[r2SCAN] tetragonal Pt3Ag5 intermetallic (P4/mmm), (110) surface plane, 4.0 Å film: average nearest-neighbor distance = 2.745 Å, z_max − z_min of the slab's atomic positions = 2.049 Å, shortest nearest-neighbor distance = 2.660 Å
[SevenNet-0 (machine-learned potential)] tetragonal NbPd12Al3 intermetallic (P4/mmm): K0 = 159 GPa
[rigid-ion Morse (force field)] monoclinic O8SiSn3 (P2/m): cell volume per atom = 11.0 Å³ per atom
[LAK] MoO3 (P1), neutral O vacancy (site 9 of 12), 32-atom cell, Mo-rich (remark: doubtful: it includes the strain energy of another functional's geometry): defect formation enthalpy ΔHf = 0.93 eV
[MACE-MPA-0 (machine-learned potential)] rhombohedral titanium aluminum chloride (TiAlCl6) (R-3): K0 = 29 GPa
[MS-PBEl] Sr2TaNb4CO8 (Imma), close pair (remark: doubtful: it includes the strain energy of another functional's geometry): pair binding energy (negative = bound) = 1.292 eV
[rVV10] trigonal hafnium tin platinum sulfide (HfSnPtS6) (P312), 2D sheet, 2 layers: energy of cleavage = 0.36 J/m^2
[WC] Ba2Bi (I4/mmm), (100) surface, 5.2 Å film (remark: doubtful: it includes the strain energy of another functional's geometry): surface formation energy = 0.55 J/m^2
[HSE06] tetragonal yttrium antimonide (Y2Sb) (P4/nmm), (100) surface plane, 4.4 Å film (remark: doubtful: it includes the strain energy of another functional's geometry): surface formation energy = 0.97 J/m^2
[Hartree-Fock] NaBe4As3 (P4/mmm), Li substituting for Na, 1 in 8: calculated widest DOS gap near the Fermi level EF = 5.767 eV, calculated energy separation between the highest filled and lowest empty states = 5.767 eV
[vdW-DF2] tetragonal scandium zirconium titanium silicide (ScZr4TiSi4) (P4/m), Ge atom occupying a Si lattice site, 1 in 16 (remark: doubtful: it includes the strain energy of another functional's geometry): substitution energy E_sub = 0.18 eV
[N12] 6H-SZn, Ni atom occupying a Zn lattice site (site 2 of 3), 1 in 18: total spin moment ms of the cell = 2.001 μ_B, largest local spin magnetic moment μ_spin = 1.191 μ_B